Computed values

r2SCAN, for the best-conducting or the mean polarisation run on Ba5Bi6O18 (R3) finished: threshold energy for interband transitions to give ε″ = 1 (most conductive or averaged polarisation) = 0.73 eV
r2SCAN+rVV10 run on CsK2As (Fm-3m) finished: total magnetic moment per atom = 0.00 μ_B/atom
phonons alone in PBEsol, at 300 K run on NiBe4Zn (F-43m) finished: electron MFP at room temperature = 17.9 nm
HSE06 run on LiCu2TaTe4 (P-42m) finished: calculated VBM–CBM gap = 1.78 eV
r2SCAN run on LiMnIr6 (Fm-3m) finished: G-modulus = 143 GPa, elastic modulus (E) = 365 GPa
r2SCAN+U run on Fe2WO6 (P4_2/mnm) (remark: without LO-TO splitting) finished: highest optical phonon frequency at Γ = 851 cm^-1
r2SCAN run on C15 ErPt2 finished: calculated density = 16.87 g cm⁻³, energy above the convex hull of competing phases = 58 meV atom⁻¹, density of states at the Fermi energy = 0.53 per eV per atom
PBEsol run on Ti4SnC3 (P6_3/mmc) finished: calculated density = 5.89 g cm⁻³, energy above the convex hull of competing phases = 2 meV atom⁻¹, density of states at the Fermi energy = 0.32 per eV per atom